With r2SCAN with spin–orbit coupling, we obtain for barium bismuth fluoride (BaBiF7) [Pa-3] a valence-band spin splitting of 0.00 meV, an α (VB spin splitting) of 0.00 eV Å, a SOC-induced conduction-band spin splitting of 0.00 meV and a spin-splitting coefficient α for conduction electrons of 0.00 eV Å.

With r2SCAN with spin–orbit coupling, we obtain for C9H7ClN2 [P-1] a valence-band spin splitting of 0.00 meV, an α (VB spin splitting) of 0.00 eV Å, a SOC-induced conduction-band spin splitting of 0.00 meV and a spin-splitting coefficient α for conduction electrons of 0.00 eV Å.

With r2SCAN with spin–orbit coupling, we obtain for Na2ThTeO6 [R-3] a valence-band spin splitting of 0.00 meV, an α (VB spin splitting) of 0.00 eV Å, a SOC-induced conduction-band spin splitting of 0.00 meV and a spin-splitting coefficient α for conduction electrons of 0.00 eV Å.

With r2SCAN with spin–orbit coupling, we obtain for thallium indium iodide (Tl2InI3) [Immm] a valence-band spin splitting of 0.00 meV, an α (VB spin splitting) of 0.00 eV Å, a SOC-induced conduction-band spin splitting of 0.00 meV and a spin-splitting coefficient α for conduction electrons of 0.00 eV Å.

Calculations on Sn2Te3 [P-1] with r2SCAN with spin–orbit coupling yield a valence-band spin splitting of 0.00 meV, an α (VB spin splitting) of 0.00 eV Å, a SOC-induced conduction-band spin splitting of 0.00 meV and a spin-splitting coefficient α for conduction electrons of 0.00 eV Å.

With r2SCAN with spin–orbit coupling, we obtain for BaSiH6 [R-3m] a valence-band spin splitting of 0.00 meV, an α (VB spin splitting) of 0.00 eV Å, a SOC-induced conduction-band spin splitting of 0.00 meV and a spin-splitting coefficient α for conduction electrons of 0.00 eV Å.

With r2SCAN with spin–orbit coupling, we obtain for KInAs2O7 [P-1] a valence-band spin splitting of 0.00 meV, an α (VB spin splitting) of 0.00 eV Å, a SOC-induced conduction-band spin splitting of 0.00 meV and a spin-splitting coefficient α for conduction electrons of 0.00 eV Å.

With r2SCAN with spin–orbit coupling, we obtain for C26H32Cl4N4O2Pt [P-1] a valence-band spin splitting of 0.00 meV, an α (VB spin splitting) of 0.00 eV Å, a SOC-induced conduction-band spin splitting of 0.00 meV and a spin-splitting coefficient α for conduction electrons of 0.00 eV Å.

With r2SCAN with spin–orbit coupling, we obtain for CsRbCdPb [P21/m] a valence-band spin splitting of 0.00 meV, an α (VB spin splitting) of 0.00 eV Å, a SOC-induced conduction-band spin splitting of 0.00 meV and a spin-splitting coefficient α for conduction electrons of 0.00 eV Å.

With r2SCAN with spin–orbit coupling, we obtain for rubidium potassium yttrium bromide (Rb2KYBr6) [P21/c] a valence-band spin splitting of 0.00 meV, an α (VB spin splitting) of 0.00 eV Å, a SOC-induced conduction-band spin splitting of 0.00 meV and a spin-splitting coefficient α for conduction electrons of 0.00 eV Å.

With r2SCAN with spin–orbit coupling, we obtain for CsK2Ag3Bi2 [R-3m] a valence-band spin splitting of 0.00 meV, an α (VB spin splitting) of 0.00 eV Å, a SOC-induced conduction-band spin splitting of 0.00 meV and a spin-splitting coefficient α for conduction electrons of 0.00 eV Å.

Calculations on C6H5N3O2 [P212121] with r2SCAN with spin–orbit coupling yield a valence-band spin splitting of 0.00 meV and a SOC-induced conduction-band spin splitting of 0.00 meV.

With r2SCAN with spin–orbit coupling, we obtain for C10H16Cl2N2O4 [P21/c] a valence-band spin splitting of 0.00 meV, an α (VB spin splitting) of 0.00 eV Å, a SOC-induced conduction-band spin splitting of 0.00 meV and a spin-splitting coefficient α for conduction electrons of 0.00 eV Å.

With r2SCAN with spin–orbit coupling, we obtain for MgAl2Te4 [I-4] a valence-band spin splitting of 24 meV, an α (VB spin splitting) of 0.05 eV Å, a SOC-induced conduction-band spin splitting of 0.00 meV and a spin-splitting coefficient α for conduction electrons of 0.06 eV Å.

With r2SCAN with spin–orbit coupling, we obtain for Cd(OH)Cl [P63mc] a valence-band spin splitting of 0.00 meV and a SOC-induced conduction-band spin splitting of 0.00 meV.

With r2SCAN with spin–orbit coupling, we obtain for P4O6S4 [I-4c2] a valence-band spin splitting of 0.00 meV and a SOC-induced conduction-band spin splitting of 0.00 meV.